An In atom (bonded to 6 O at 2.09 to 2.23 Å) in amorphous In-Ga-Zn oxide (In:Ga:Zn = 3:2:1) (defect-free, quenched sample 4) was studied in r2SCAN (remark: such values missed their lab check, which had only other elements; a learned potential made the glass), where its ¹¹⁵In quadrupolar coupling constant C_Q equals -177 MHz and its electric-field-gradient (EFG) asymmetry η equals 0.83.
An In atom (bonded to 6 O; 3.73 Å from the defect) at an O vacancy (charge +2; the missing O was bonded to 3 In; nearest metals In at 1.8 Å, In at 2.1 Å, In at 2.5 Å, In at 3.3 Å and Ga at 3.3 Å) in indium gallium oxide (amorphous, 2 In per 1 Ga) was studied in LAK on r²SCAN geometries (remark: such values missed their lab check, which had only other elements; a learned potential made the glass; includes a lasting rearrangement of the glass), where its ¹¹⁵In quadrupolar coupling constant C_Q equals -221 MHz.
An In atom (bonded to 4 O and 1 H; to 5 O without the defect; 2.00 Å from the defect) at an O vacancy holding one H (charge +1; as H on metal; the missing O was bonded to 2 In and 1 Zn; nearest metals Zn at 1.9 Å, In at 2.2 Å, In at 2.5 Å, Zn at 3.2 Å and In at 3.2 Å) in indium zinc oxide (amorphous, 5 In per 1 Zn) was studied in HSE06 on r²SCAN geometries (remark: such values missed their lab check, which had only other elements; a learned potential made the glass), where its ¹¹⁵In quadrupolar coupling constant C_Q equals -213 MHz.
Within LAK on r²SCAN geometries, an In atom (neighbours O at 2.03, 2.08, 2.10 and 2.12 Å; nearest metal In at 3.22 Å; 2.25 Å from the defect) at an O vacancy (charge +2; the missing O was bonded to 4 In; nearest metals In at 2.2 Å, In at 2.4 Å, In at 2.7 Å, In at 2.8 Å and In at 3.5 Å) in amorphous 10:1:1 indium-gallium-zinc oxide (remark: such values missed their lab check, which had only other elements; a learned potential made the glass) is found to have a ¹¹⁵In quadrupolar coupling constant C_Q of 413 MHz and an electric-field-gradient (EFG) asymmetry η of 0.74.
An In atom (with a share of the trapped electrons; neighbours O at 2.11, 2.22, 2.35 and 2.47 Å; nearest metal In at 2.85 Å; 1.99 Å from the defect) at an O vacancy holding one H (charge -1; as H on metal; the missing O was bonded to 3 In; nearest metals In at 1.9 Å, In at 2.0 Å, In at 2.7 Å, Zn at 3.0 Å and Zn at 3.1 Å) in amorphous In-Zn oxide (In:Zn = 2:1) was studied in r2SCAN (remark: such values missed their lab check, which had only other elements; a learned potential made the glass; it may ionize in a larger cell; metals trap two of the electrons, and in HSE06 such forms are almost never as stable as charge +1), where its ¹¹⁵In quadrupolar coupling constant C_Q equals -276 MHz and its electric-field-gradient (EFG) asymmetry η equals 0.82.
An In atom (bonded to 5 O at 2.04 to 2.47 Å) in amorphous In-Zn oxide (In:Zn = 1:2) (defect-free, quenched sample 4) was studied in r2SCAN (remark: such values missed their lab check, which had only other elements; a learned potential made the glass), where its ¹¹⁵In quadrupolar coupling constant C_Q equals 187 MHz and its electric-field-gradient (EFG) asymmetry η equals 0.78.